Simulation summary

crystal, case, functional, remark, result
SiH2Cl2 adsorbed on bare β-Ga2O3(010), "coverage 0.73 per nm², intact", r2SCAN+rVV10, "the surface is metastable, as it has a lower form; at best metastable, as a reacted form is lower in r2SCAN+rVV10", shortest adsorbate–surface Cl–Ga distance 2.25 Å; shortest adsorbate–surface Si–O distance 1.66 Å; largest Si-Cl bond length change upon adsorption 0.355 Å; largest Si-H bond length change upon adsorption -0.012 Å
atomic Cl adsorbed on bare GaP(110), coverage 0.80 per nm², r2SCAN+rVV10, -, shortest adsorbate–surface Cl–Ga distance 2.17 Å
SiCl4 adsorbed on bare GaN(10-10), "coverage 1.01 per nm², intact", r2SCAN+rVV10, "at best metastable, as a reacted form is lower in r2SCAN+rVV10", shortest adsorbate–surface Cl–Ga distance 2.67 Å; largest Si-Cl bond length change upon adsorption 0.053 Å